Calculated properties

Calculations on Ba<sub>2</sub>BeN<sub>2</sub> [I4/mmm, no. 139] with PET-MAD-S 1.6 (machine-learned potential) yield a volume per atom of 20.3 Å³ per atom. With r²SCAN+SOC, we obtain for molybdenum monophosphide [Cmcm, no. 63] a density of states N(E) averaged over approximately E<sub>F</sub> ± 0.2 eV of 0.554 states/eV per atom and a mean magnitude of the group velocity on the Fermi surface of 5.262 10⁵ m/s.